According to WC, a neutral Cd vacancy (site 1 of 3) in Mg2Cd3HgTe6 in P3m1 (36-atom cell) has a calculated widest DOS gap near the Fermi level EF of 0.718 eV and a calculated energy of the lowest unoccupied state relative to the highest occupied state of 0.000 eV.